Calculated properties

r2SCAN gives scandium orthoarsenate (ScAsO4) in Cmcm a volume of 12.8 Å³/atom.